[r²SCAN+rVV10 with HSE06 band edges] 1T-TaS2/1L-PdSe2 (remark: this method failed a lab check: a barrier's change between two contacts, against spectra): Schottky barrier Φn = 1.44 eV, Schottky barrier Φp = 0.801 eV
[r²SCAN+rVV10] P21/m HfS3(001) on Fm-3m HoN(100): work of separation = 0.638 J m-2, d_min (film–substrate) = 3.02 Å, interface dipole = 1.07 eV
[r²SCAN+rVV10] Im-3m Na(110) on a Pm-3m CoAl(110) substrate: work of separation = 1.41 J m-2, d_min (film–substrate) = 2.75 Å, interfacial contact potential = -2.12 eV
[r²SCAN+rVV10 with HSE06 band edges] Pm-3m CoAl(100) on Ia-3 Dy2O3(110) (remark: this method failed a lab check: a barrier's change between two metals on one substrate; 4f levels left out): Schottky barrier Φn = 1.71 eV, Schottky barrier Φp = 3.78 eV
[r²SCAN+rVV10] P-421m BaS3(101) on Fd-3m Ge(111): work of separation = 0.959 J m-2, d_min (film–substrate) = 2.17 Å, interface dipole = -0.565 eV
[r²SCAN+rVV10] Fm-3m CaO(100) on a Fm-3m BaTe(100) substrate: work of separation = 0.474 J m-2, d_min (film–substrate) = 2.91 Å, interface dipole = -0.975 eV
[r²SCAN+rVV10 with HSE06 band edges] LaOBr(001) covered by Nb(110): Schottky barrier Φn = 1.15 eV
[r²SCAN+rVV10] Aea2 Si2CN4(100) on Fm-3m SrTe(100): work of separation = 0.593 J m-2, d_min (film–substrate) = 2.55 Å, interface dipole = 0.362 eV